With optB88-vdW//rev-vdW-DF2, we obtain for MoH2Cp2 adsorbed on Mo(110) precovered with 11.4 H per nm² (slab cell with a surface area of 1.75 nm²) (remark: the same calculation in rev-vdW-DF2 missed its lab check on clean surfaces; an adsorbate's ring lies on the surface, and has nearly left its metal; an adsorbed state may be short-lived; it may split as it lands) an adsorption energy difference from the bare surface (positive if weaker) of 1.07 eV.